Simulation summary

[SCAN0] rhombohedral InAl5As6 (R3), neutral As-site vacancy (site 4 of 4), 24 atoms per supercell: calculated HOMO-LUMO energy gap ΔEHL = 0.000 eV, maximum site-projected spin moment = 0.089 μB
[TPSSh] tetragonal Cu2Te2O5Cl2 (P-4), S on the Cl site, doped with 25% sulfur (remark: not the ground state): calculated HOMO-LUMO energy gap ΔEHL = 1.139 eV, total spin moment per cell = 3 μB, maximum site-projected spin moment = 0.648 μB
[HSE06] triclinic GaPb7S4Te4 (P1), large pair separation: calculated HOMO-LUMO energy gap ΔEHL = 0.000 eV
[HSE06] monoclinic Sn3GeSi (Cm), neutral Sn-site vacancy (site 3 of 6), 30 atoms per supercell: calculated HOMO-LUMO energy gap ΔEHL = 0.000 eV